Formula; Case; Functional; Remark; ¹¹⁵In quadrupolar coupling constant C_Q [MHz]
amorphous InGaZnO4 with a low mass density of 4.75 g cm⁻³; "In atom (bonded to 6 O; 2.97 Å from the defect) at interstitial H (charge +1; as a hydroxyl; nearest metals Zn at 2.4 Å, Ga at 2.5 Å, Ga at 2.6 Å, In at 2.8 Å and In at 3.0 Å)"; LAK on r²SCAN geometries; "such values missed their lab check, which had only other elements; a learned potential made the glass; includes a lasting rearrangement of the glass; the sign means little, as η is near 1"; 238